- gas-phase dissociative ionization e⁻ + ZrCp2Me2 → ZrCp2Me + CH3⁺ + 2 e⁻: ωB97M-V//ωB97X-D3(BJ) (remark: not checked against measurements) thermochemical threshold energy at 0 K 12.37 eV
- electron-induced breakup of a free SnH₂(SiH₃) molecule into structurally rearranged SnH(SiH₃)⁺, a neutral hydrogen atom and 2 outgoing electrons: B2GP-PLYP-D3(BJ)//ωB97X-D3(BJ) (remark: not checked against measurements) thermochemical threshold energy at 0 K 9.35 eV
- amorphous Ta₂O₅ with 4.7 OH per 100 Å² of surface, reaction O-H* + Mo(PhEt)2 → O-Mo(PhEt)(PhEt·H)* (Mo(PhEt)2 = bis(ethylbenzene)molybdenum), 1.27 nm² periodic slab, gas held at 10 Pa: transition-state theory on optB88-vdW//r2SCAN+rVV10 (remark: r2SCAN+rVV10 missed its lab check on sticking probabilities; a lower path may exist; crowded by its periodic images; one patch of a glass that a learned potential made; the path runs on past a lower product; the slab has a lower form) log10 of the reverse rate constant in s⁻¹ (250 °C) 6.8
- Ru (No. 194), cobalt diffusion by exchange with a vacancy, Ru-site substitutional–vacancy pair, vacancy also on the Ru site: PBEsol on r2SCAN geometries magnetic moment of Co (at the transition state) 0.0 μB
- Al(CH₃)₃(ads) → Al(CH₃)₂(ads) + CH₃(ads) on θ-CuAl₂(001) (Al-terminated, Cu precoverage 21.9 nm⁻²), periodic surface cell of 1.46 square nanometres: RPBE//rev-vdW-DF2 (remark: the surface itself rearranges; the layer rearranges into a lower form than its reference; an adsorbed state may be short-lived; the layer has a lower arrangement that the search missed; the barrier may be too high, as the path starts above the reactants' lowest state; counts from the reactant's rearranged layer; the top may be too high, as its layer is in a higher form than the reactant's; the layer is metastable; the products may have a lower form, or attract) reverse activation barrier from the separately adsorbed products 0.00 eV
- neutral complex [Ti(C₂H₃O₂)(OH)₃(H₂O)] in water, distorted octahedral, singlet, ligand bound by 2 carboxyl O; ligand, in any protonation state: acetate: ωB97M-V/SMD//B3LYP-D4 with no outer waters HOMO energy -11.030 eV, LUMO energy (may be a diffuse state) 0.478 eV, continuum solvation energy -110.3 kJ/mol, dipole moment 7.56 D
- gaseous SrF, name: strontium monofluoride: ωB97M-V without VV10//ωB97X-D3(BJ) dipole moment 3.41 D
- low-density a-InGaZnO₄ (ρ = 5.53 g/cm³), O atom (neighbours Ga at 1.87 Å (which has 5 O), In at 2.06 Å (5 O), In at 2.22 Å (5 O); 2.8 Å from the defect) at an O vacancy holding two H (charge 0; as two H on metals; the missing O was bonded to 1 In and 2 Ga; nearest metals Ga at 1.6 Å, In at 2.2 Å, Ga at 2.5 Å, Zn at 2.9 Å and Ga at 3.6 Å): r2SCAN ΔSCF (remark: not checked against measurements; a learned potential made the glass) core-level O 1s binding-energy shift (relative to its element's mean in the defect-free film) -0.44 eV
- gas-phase ion-pair dissociation e⁻ + PtCl₄ → PtCl₃⁺ + Cl⁻ + e⁻: CCSD(T)//ωB97X-D3(BJ) (remark: not checked against measurements) thermochemical threshold energy at 0 K 8.03 eV
- surface reaction cyclo[CH(SiH)CHCHCHCH](ads) → Cp(ads) + SiH(ads) on Si-terminated TiSi(210) (b < c < a setting): optB88-vdW//rev-vdW-DF2 (remark: the same calculation in rev-vdW-DF2 missed its lab check) activation barrier from the adsorbed reactant 0.61 eV
- the gas-phase dissociative ionization e⁻ + LaCl2(OiPr) → LaCl2 + OiPr⁺ (rearranged) + 2 e⁻: ωB97M-V//ωB97X-D3(BJ) (remark: not checked against measurements) thermochemical threshold energy at 0 K 10.68 eV
- NbAs (I41md), free-standing 1.25 nm diameter [100] nanowire, 24 atoms per repeat, as Nb12As12: DFT-r2SCAN (remark: partly reconstructed from the ideal cut; magnetic here, unlike the bulk, perhaps spuriously; functionals differ widely on its moments; its moments gain little, and may vanish with more k-points) density of states at the Fermi level 0.459 states/(eV atom)
- a free-standing (110) film of 12 cation layers cut from tetragonal (P42/nmc) HfO2, indexed on a 3.6 × 3.6 × 5.2 Å cell, bare: r2SCAN+rVV10 (remark: not checked against measurements; it may have no barrier to the lower form; only metastable) surface energy (mean of both faces) 2.07 J/m², energy relative to the bulk monoclinic (P21/c) phase 407.8 meV per cation, energy above the lowest structure found for this film 130 meV per cation, magnitude of the difference between its faces' vacuum levels 0.01 eV
- clean RuAl(110) slab, Cl atom (bonded to Al and 2 Ru of the surface; one of 2 alike) of reacted NbCl5 (split into Cl3Nb (on Al and Ru) and 2 × Cl (on Al and Ru)), areal coverage of 1.00 per square nanometer: r2SCAN ΔSCF on r2SCAN+rVV10 geometries (remark: its lab check passed, but had no case like this; other products may be lower) core-level Cl 2p3/2 binding energy (from the Fermi level, calibrated to one measured line) 198.81 eV
- tetragonal (P42/nmc) ZrO2 with Ga on 12.5% of the cation sites and compensating vacancies on 3.12% of the O sites, stress-free, one quasi-random Zr28Ga4O62 cell: HSE06 on r2SCAN+rVV10 geometries (remark: not checked against measurements; the polar phase is strongly distorted; the tetragonal cell is distorted, and is tetragonal only on average) highest filled level relative to the polar Pca21 phase's (aligned at the anions) 0.01 eV, lowest empty level relative to the polar Pca21 phase's (aligned at the anions) -0.03 eV
- (321) Mo surface (No. 229): r2SCAN+rVV10//rev-vdW-DF2 (remark: not checked against measurements) work function 4.31 eV [experimental value: work function 4.14 eV ((321) face, relative to emitter average, field emission)]
- amorphous indium zinc oxide with an atomic In:Zn ratio of 1:2, Zn atom (neighbours O at 1.90, 1.91 and 1.95 Å; H at 1.85 Å; nearest metal In at 3.04 Å; 1.85 Å from the defect) at an O vacancy holding two H (charge +2; as one H on metal and a hydroxyl; the missing O was bonded to 2 In and 2 Zn; nearest metals Zn at 1.9 Å, In at 2.0 Å, In at 2.3 Å, Zn at 3.0 Å and Zn at 3.5 Å): HSE06 ΔSCF on r2SCAN geometries (remark: not checked against measurements; a learned potential made the glass; without the cell's charged background, about 0.2 eV higher per unit of positive charge) core-level Zn 2p binding-energy shift (relative to its element's mean in the defect-free film) 0.40 eV
- Cu(111) with one top-layer Cu atom replaced by B: rev-vdW-DF2 (remark: this method missed its lab check on pure metals) substitution energy (B taken from gaseous BH3 minus 3/2 H2, Cu returned to solid Cu) 0.44 eV, segregation energy (from the like site 4.1 Å deep, negative if this site is favored) -0.28 eV
- reaction SiH2Cl2* → SiH2Cl* + Cl* on Ni/Si-terminated NiSi(111) precovered with 1.9 acac per nm², 1.54 nm² cell, acac: acetylacetonate: RPBE//rev-vdW-DF2 (remark: not checked against measurements) reaction energy (each species adsorbed separately) -1.04 eV
- TiAl₃ (No. 139), substitutional nickel impurity at the aluminum site (NiAl), most stable of the symmetry-inequivalent sites, chemical-potential limits from the pure elements or the onset of spontaneous vacancies, other compounds neglected: RPBE on r2SCAN geometries (remark: not checked against measurements) solution energy (Ti-rich, Ni from bulk Ni) -0.13 eV, solution energy (Al-rich, Ni from bulk Ni) 0.39 eV
- a-Si₃N₄ with 4.3 NH₂/nm² and 4.3 NH/nm², reaction NH2* + FC6H4NH2 → C6H5FN* + NH3, 1.16 nm² periodic slab model: ωB97M-V//r2SCAN+rVV10 (remark: r2SCAN+rVV10 missed its lab check on barriers; its edge-sharing tetrahedra may be unusually reactive; one patch of a glass that a learned potential made; the slab has a lower form) transition-state energy (relative to the separated reactants) 1.02 eV
- Al (Fm-3m), cleavage through a sheet of interstitial N in the (111) plane, 3.63 N per nm² or 1 per 4 primitive cells of the plane, neutral cell, cut between atomic planes 2.30 Å apart: DFT-r2SCAN traction (at a rigid opening of 0.25 Å) 13.1 GPa, traction (at a rigid opening of 0.38 Å) 14.4 GPa, traction (at a rigid opening of 0.45 Å) 14.2 GPa, traction (at a rigid opening of 0.65 Å) 12.2 GPa, traction (at a rigid opening of 0.9 Å) 9.09 GPa, traction (at a rigid opening of 1.4 Å) 4.52 GPa
- rutile-type ZnF₂: rev-vdW-DF2 energy of a Pbcn structure above this one 0.002 eV/atom
- H interstitial in amorphous In-Ga-Zn-O (In:Ga:Zn = 4:2:3), realization no. 1 of the 168-atom cell: HISS + transition-state theory with r2SCAN prefactors (remark: a learned potential made the glass; the activation energy is too high, to judge by measurements; the highest saddle's energy is only estimated) log10 of the defect's diffusivity in cm²/s (charge +1, at 100 °C) -22.8, log10 of the defect's diffusivity in cm²/s (charge +1, at 200 °C) -18.0, log10 of the defect's diffusivity in cm²/s (charge +1, at 300 °C) -14.9, log10 of the defect's diffusivity in cm²/s (charge +1, at 400 °C) -12.7